With LDA, we obtain for beta-quartz SiO2 an energy relative to the Pna21 phase of 2.13 meV per atom. Calculations on ZnCl2 (R-3m) with PET-OMat-S+D3(BJ) (machine-learned potential) yield an energy relative to the Pna21 phase of 28.34 meV per atom. With r2SCAN, we obtain for Sc2O3 (R-3, #148) an energy relative to the Pna21 phase of 1.37 meV per atom. With LAK, we obtain for Li3CuF6 (R-3, #148) (remark: doubtful: it includes the strain energy of another functional's geometry) an energy relative to the Pna21 phase of 6.33 meV per atom. Calculations on ZnSiN2 (P3m1) with PBE+D3 (remark: doubtful: it includes the strain energy of another functional's geometry) yield an energy relative to the Pna21 phase of 334.7 meV per atom.